Within GGA-PBEsol, CdHg3MgO5 (P1, #1) is found to have an energy of formation of -0.86 eV per atom. BePbZn2S4 (I-42m) was studied in GGA-PBEsol, where its volume equals 20.3 Å³ per atom. NiSc3 (Immm, #71) was studied in GGA-PBEsol, where its volume equals 19.3 Å³ per atom. Within r²SCAN, CdGaIrRh (F-43m, #216) is found to have a volume of 15.0 Å³ per atom. Al3NP2 (Imm2, #44) (at 10 GPa) was studied in r²SCAN, where its lowest optical phonon at the zone centre (negative if imaginary) equals 145.0 cm⁻¹. Within PET-OMat-S (machine-learned potential), CuPtSrZn (R3m, #160) is found to have a shear modulus (Hill average) of 23.03 GPa, a Young's modulus (Hill average) of 60.19 GPa, an elastic constant C11 of 123.0 GPa, an elastic constant C12 of 60.72 GPa, an elastic constant C13 of 15.23 GPa and an elastic constant C33 of 72.60 GPa. Within GGA-PBEsol, Ag4S3O3 (P1) (+1% biaxial strain in the (100) plane) (remark: without LO-TO splitting) is found to have a top optical phonon of 515 cm⁻¹. FeMnNb (Imma, #74) was studied in GGA-PBEsol, where its lowest optical phonon at the zone centre (negative if imaginary) equals 84.92 cm⁻¹. Within GGA-PBEsol, SrHfO3 (Cmcm) (remark: without LO-TO splitting) is found to have a top optical phonon of 810 cm⁻¹. CuMo3 (P2/m, #10) was studied in r²SCAN+SOC (remark: doubtful: it includes the strain energy of another functional's geometry), where its energy of formation equals 0.23 eV per atom. Within HSE, AlGa2N4Sc (P2/m, #10) (remark: doubtful) is found to have a hole mass (harmonic mean over directions) of 0.571 m_e. Within LDA, AlMgPt2 (P4/mmm, #123) is found to have an energy of formation of -0.94 eV per atom.